First-principles data

La2MgCu3 (P-3m1, No. 164) was studied in DFT-r2SCAN, where its unscreened free-carrier plasma energy ħω_p equals 2.95 eV, its smallest principal value of unscreened ħω_p equals 2.66 eV, its ħω of the lowest plasmon equals 11.58 eV, its −Re(ε)/Im(ε) at a wavelength of 633 nm equals 0.28, its solar absorptance of an opaque sample equals 39 % and its luminous transmittance of a 10 nm thick film equals 29 %.
Within DFT-r2SCAN, Sr2PdAuN (P4/mmm, No. 123) is found to have an unscreened free-carrier plasma energy ħω_p of 3.24 eV, a smallest principal value of unscreened ħω_p of 2.50 eV, a ħω of the lowest plasmon of 9.42 eV, a solar absorptance of an opaque sample of 54 %, a luminous transmittance of a 10 nm thick film of 47 % and a spectral width of the hyperbolic regime of 0.65 eV.
Within DFT-r2SCAN, NiRh2Zn (I-4m2, No. 119) is found to have an unscreened free-carrier plasma energy ħω_p of 3.63 eV, a smallest principal value of unscreened ħω_p of 2.84 eV, a −Re(ε)/Im(ε) at a wavelength of 633 nm of 0.25, a solar absorptance of an opaque sample of 30 %, a luminous transmittance of a 10 nm thick film of 12 % and a spectral width of the hyperbolic regime of 0.00 eV.
Within DFT-r2SCAN, BiCrS2 (R-3m, No. 166) is found to have an unscreened free-carrier plasma energy ħω_p of 4.87 eV, a smallest principal value of unscreened ħω_p of 0.75 eV, a ħω of the lowest plasmon of 7.04 eV, a solar absorptance of an opaque sample of 50 %, a luminous transmittance of a 10 nm thick film of 33 % and a spectral width of the hyperbolic regime of 1.00 eV.
Within DFT-r2SCAN, La12ZnAl3 (P4/mmm, No. 123) is found to have an unscreened free-carrier plasma energy ħω_p of 3.51 eV, a smallest principal value of unscreened ħω_p of 3.35 eV, a ħω of the lowest plasmon of 10.08 eV, a −Re(ε)/Im(ε) at a wavelength of 633 nm of 0.54, a solar absorptance of an opaque sample of 31 % and a luminous transmittance of a 10 nm thick film of 18 %.
Ca2AuGa3 (Fmmm, No. 69) was studied in DFT-r2SCAN, where its unscreened free-carrier plasma energy ħω_p equals 4.90 eV, its smallest principal value of unscreened ħω_p equals 4.20 eV, its ħω of the lowest plasmon equals 12.44 eV, its −Re(ε)/Im(ε) at a wavelength of 633 nm equals 0.11, its solar absorptance of an opaque sample equals 36 % and its luminous transmittance of a 10 nm thick film equals 27 %.
Zr3Ga7 (C2/m, No. 12) was studied in DFT-r2SCAN, where its unscreened free-carrier plasma energy ħω_p equals 4.22 eV, its smallest principal value of unscreened ħω_p equals 3.94 eV, its ħω of the lowest plasmon equals 15.23 eV, its solar absorptance of an opaque sample equals 41 %, its luminous transmittance of a 10 nm thick film equals 17 % and its spectral width of the hyperbolic regime equals 0.00 eV.
Hf6PtAu (Pm-3) was studied in DFT-r2SCAN, where its unscreened free-carrier plasma energy ħω_p equals 3.73 eV, its ħω of the lowest plasmon equals 15.94 eV, its −Re(ε)/Im(ε) at a wavelength of 633 nm equals 0.19, its solar absorptance of an opaque sample equals 36 %, its luminous transmittance of a 10 nm thick film equals 16 % and its mean imaginary part of the interband dielectric function from 800 to 2500 nm equals 38.
Within DFT-r2SCAN, BaIn6Ge2 (P4/mmm, No. 123) is found to have an unscreened free-carrier plasma energy ħω_p of 5.45 eV, a ħω of the lowest plasmon of 11.30 eV, a −Re(ε)/Im(ε) at a wavelength of 633 nm of 0.84, a solar absorptance of an opaque sample of 24 %, a luminous transmittance of a 10 nm thick film of 16 % and a spectral width of the hyperbolic regime of 0.00 eV.
Within DFT-r2SCAN, Mg2Pd3Pt3 (Pmmm) is found to have an unscreened free-carrier plasma energy ħω_p of 5.93 eV, a smallest principal value of unscreened ħω_p of 5.56 eV, a ħω of the lowest plasmon of 23.47 eV, a −Re(ε)/Im(ε) at a wavelength of 633 nm of 0.46, a solar absorptance of an opaque sample of 30 % and a luminous transmittance of a 10 nm thick film of 23 %.
Within DFT-r2SCAN, Cu2IrGa (F-43m) is found to have an unscreened free-carrier plasma energy ħω_p of 6.82 eV, a ħω of the lowest plasmon of 15.19 eV, a −Re(ε)/Im(ε) at a wavelength of 633 nm of 0.41, a solar absorptance of an opaque sample of 33 %, a luminous transmittance of a 10 nm thick film of 30 % and a mean imaginary part of the interband dielectric function from 800 to 2500 nm of 23.
Within DFT-r2SCAN, Sc3Rh2Ir (P-3m1, No. 164) is found to have an unscreened free-carrier plasma energy ħω_p of 4.07 eV, a ħω of the lowest plasmon of 11.21 eV, a −Re(ε)/Im(ε) at a wavelength of 633 nm of 0.73, a solar absorptance of an opaque sample of 39 %, a luminous transmittance of a 10 nm thick film of 46 % and a spectral width of the hyperbolic regime of 0.00 eV.
Within DFT-r2SCAN, Y2PdCuAl4 (Amm2, No. 38) is found to have an unscreened free-carrier plasma energy ħω_p of 3.30 eV, a smallest principal value of unscreened ħω_p of 2.27 eV, a ħω of the lowest plasmon of 14.65 eV, a −Re(ε)/Im(ε) at a wavelength of 633 nm of 0.00, a solar absorptance of an opaque sample of 43 % and a luminous transmittance of a 10 nm thick film of 20 %.
Within DFT-r2SCAN, Ca3Mg2Cu4 (C2/m, No. 12) is found to have an unscreened free-carrier plasma energy ħω_p of 4.94 eV, a smallest principal value of unscreened ħω_p of 3.69 eV, a ħω of the lowest plasmon of 10.59 eV, a −Re(ε)/Im(ε) at a wavelength of 633 nm of 1.7, a solar absorptance of an opaque sample of 23 % and a luminous transmittance of a 10 nm thick film of 46 %.
Sc2CoZn (P4/mmm, No. 123) was studied in DFT-r2SCAN, where its unscreened free-carrier plasma energy ħω_p equals 4.10 eV, its smallest principal value of unscreened ħω_p equals 2.62 eV, its ħω of the lowest plasmon equals 13.57 eV, its solar absorptance of an opaque sample equals 48 %, its luminous transmittance of a 10 nm thick film equals 31 % and its spectral width of the hyperbolic regime equals 0.00 eV.
Within DFT-r2SCAN, Sc4Pd3Pt (R-3m, No. 166) is found to have an unscreened free-carrier plasma energy ħω_p of 5.80 eV, a ħω of the lowest plasmon of 10.84 eV, a −Re(ε)/Im(ε) at a wavelength of 633 nm of 0.98, a solar absorptance of an opaque sample of 37 %, a luminous transmittance of a 10 nm thick film of 58 % and a spectral width of the hyperbolic regime of 0.00 eV.